Calculated properties

| Formula | Symmetry | Theory | Modulus of elasticity in shear [GPa] | Modulus of elasticity [GPa] |
|---|---|---|---|---|
| HfVSi | #129 | r2SCAN | 80 | 207 |
| pyrite-type IrO2 | - | PBE | 142 | 366 |